Simulation summary

Task: estimate the r²SCAN ΔSCF result for a vacancy of Ga next to a vacancy of O in InGaZnO4 in P2/m (Ga and Zn ordered in rows, charge -1, on the O site with 2 Ga at 1.88 to 2.15 Å and 2 Zn at 1.97 Å, atom: Zn with 4 O at 1.92 to 2.12 Å, 2.2 Å from the defect) (remark: such values missed their lab check, which had only other elements).
Answer: Zn 2p core-electron binding energy shift (ΔCEBE) relative to the pristine lattice 0.68 eV, initial-state Zn 2p binding-energy shift with respect to the pristine crystal 0.82 eV and core-hole screening component of the zinc 2p XPS chemical shift vs. the defect-free crystal -0.14 eV

Task: estimate the HSE06 ΔSCF on r²SCAN geometries result for a Zn atom (neighbours O at 1.90, 2.00, 2.02 and 2.04 Å; nearest metal Zn at 2.97 Å) in amorphous 1:3:6 indium-gallium-zinc oxide (quenched structure 1, no defects) (remark: not checked against measurements; a learned potential made the glass).
Answer: Zn 2p XPS binding energy shift vs. the mean over Zn atoms in the defect-free film -0.09 eV

Q: What does r²SCAN ΔSCF give for a Zn atom (with a share of the trapped electrons; neighbours O at 1.96, 1.99 and 2.04 Å; nearest metal Zn at 2.48 Å; 2.11 Å from the defect) at an O vacancy holding one H (charge -1; as H on metal; the missing O was bonded to 1 In, 1 Ga and 2 Zn; nearest metals Zn at 1.6 Å, In at 1.6 Å, Zn at 2.1 Å, Zn at 2.4 Å and Ga at 2.9 Å) in amorphous 1:1:4 indium-gallium-zinc oxide (remark: not checked against measurements; a learned potential made the glass; it may ionize in a larger cell; metals trap two of the electrons, and in HSE06 such forms are almost never as stable as charge +1; without the cell's charged background, about 0.2 eV higher per unit of positive charge)?
A: The Zn 2p XPS binding energy shift vs. the mean over Zn atoms in the defect-free film is 0.00 eV.